## TiPtSiGe (Pmn21), +1% uniaxial strain along [100]
DFT-r2SCAN results
volume: 16.0 Å³/atom

## FeTaSe4, sheet, uniaxial strain of +2.4% parallel to the shortest primitive vector
DFT-PBE results
transverse strain in the plane: -0.591 %